With HSE06 on r2SCAN geometries, we obtain for C-doped AlAs (F-43m, 6.25% of As sites substituted, 1.4×10²¹ cm⁻³) (neutral dopants arranged periodically, fixed undoped r2SCAN cell, without spin-orbit interaction) (remark: not checked against measurements) a M_rms·V_cell for dopant scattering of holes (q = 0.78 Å⁻¹, states 0.18 eV from Ev) of 71 eV Å³.

Calculations on Ge (Fd-3m) with Be on 1.56% of the Ge sites (6.8×10²⁰ cm⁻³) (periodic array of neutral dopants, at the undoped r2SCAN lattice, no spin-orbit coupling, conduction band edge taken at L) with TASK on r2SCAN geometries (remark: not checked against measurements) yield a M_rms·V_cell for dopant scattering of holes (q = 0.55 Å⁻¹, states 0.38 eV from Ev) of 71 eV Å³.

With HSE06 on r2SCAN geometries, we obtain for BP (F-43m) with C on 3.12% of the P sites (1.3×10²¹ cm⁻³) (periodic array of neutral dopants, at the undoped r2SCAN lattice, no spin-orbit coupling) (remark: not checked against measurements) a M_rms·V_cell for dopant scattering of holes (q = 0.69 Å⁻¹, states 0.43 eV from Ev) of 24 eV Å³.

With TASK on r2SCAN geometries, we obtain for InAlP2 (P-4m2) with Zn on 3.12% of the In sites (3.4×10²⁰ cm⁻³) (ordered alloy, periodic array of neutral dopants, at the undoped r2SCAN lattice, no spin-orbit coupling) (remark: not checked against measurements) a M_rms·V_cell for dopant scattering of holes (q = 0.48 Å⁻¹, states 0.17 eV from Ev) of 130 eV Å³.

Calculations on As-doped ZnTe (F-43m, 2.8×10²⁰ cm⁻³, 1.56% of Te sites substituted) (periodic doping, neutral charge state, lattice vectors held at pristine r2SCAN+rVV10 values, SOC off) with r2SCAN (remark: not checked against measurements) yield a M_rms·V_cell for dopant scattering of holes (q = 0.45 Å⁻¹, states 0.14 eV from Ev) of 31 eV Å³.

Calculations on diamond-cubic Si (Fd-3m) with 3.12% of its atoms replaced by Zn (1.5×10²¹ cm⁻³) (neutral dopants arranged periodically, fixed undoped r2SCAN cell, without spin-orbit interaction) with HSE06 on r2SCAN geometries (remark: not checked against measurements) yield a M_rms·V_cell for dopant scattering of holes (q = 0.82 Å⁻¹, states 0.32 eV from Ev) of 210 eV Å³.

With r2SCAN, we obtain for Si-doped BAs (F-43m, 5.7×10²⁰ cm⁻³, 1.56% of As sites substituted) (neutral dopants arranged periodically, fixed undoped r2SCAN cell, without spin-orbit interaction) (remark: not checked against measurements) a M_rms·V_cell for dopant scattering of holes (q = 0.57 Å⁻¹, states 0.35 eV from Ev) of 27 eV Å³.

Calculations on Ge-doped GaSb (F-43m, 2.7×10²⁰ cm⁻³, 1.56% of Sb sites substituted) (periodic doping, neutral charge state, lattice vectors held at pristine r2SCAN+rVV10 values, SOC off) with TASK on r2SCAN geometries (remark: not checked against measurements) yield a M_rms·V_cell for dopant scattering of holes (q = 0.45 Å⁻¹, states 0.22 eV from Ev) of 36 eV Å³.

With r2SCAN, we obtain for GaAlAs2 (space group P-4m2) with 12.5% of the Ga atoms replaced by Mg (1.4×10²¹ cm⁻³) (ordered alloy supercell, periodic charge-neutral doping, pristine r2SCAN lattice constants, SOC not included) (remark: not checked against measurements) a M_rms·V_cell for dopant scattering of holes (q = 0.78 Å⁻¹, states 0.23 eV from Ev) of 52 eV Å³.

With HSE06 on r2SCAN geometries, we obtain for Si-substituted cubic BN (F-43m) ([Si] = 1.3×10²¹ cm⁻³, 1.56% of N sites) (neutral dopants in a periodic supercell, lattice constants fixed at the undoped r2SCAN values, 3m site symmetry, without SOC) (remark: not checked against measurements; another form is close in energy, and other methods may prefer it) a M_rms·V_cell for dopant scattering of holes (q = 0.75 Å⁻¹, states 0.30 eV from Ev) of 16 eV Å³.

Calculations on Cd-doped AlP (F-43m, 6.25% of Al sites substituted, 1.5×10²¹ cm⁻³) (neutral dopants arranged periodically, fixed undoped r2SCAN cell, without spin-orbit interaction) with LAK on r2SCAN geometries (remark: not checked against measurements) yield a M_rms·V_cell for dopant scattering of holes (q = 0.81 Å⁻¹, states 0.16 eV from Ev) of 120 eV Å³.

Calculations on Be-substituted cubic BN (F-43m) ([Be] = 5.3×10²¹ cm⁻³, 6.25% of B sites) (neutral dopants arranged periodically, fixed undoped r2SCAN cell, without spin-orbit interaction) with r2SCAN (remark: not checked against measurements) yield a M_rms·V_cell for dopant scattering of holes (q = 1.23 Å⁻¹, states 0.47 eV from Ev) of 34 eV Å³.